First-principles data

At the HSE06 level, a cobalt interstitial defect in germanium (at the measured lattice, charge +1, spin 1, about Td symmetry, nucleus: Ge with 4 Ge at 2.44 to 2.45 Å, 4.98 Å from the atom with the most spin, mean of 4 alike) (remark: the isotropic part lacks core polarization) shows a smallest-magnitude principal value of the ⁷³Ge hyperfine tensor of 1.15 MHz, a germanium-73 hyperfine tensor eigenvalue with the middle absolute value of 1.15 MHz and a principal ⁷³Ge HFCC of greatest magnitude of 1.23 MHz.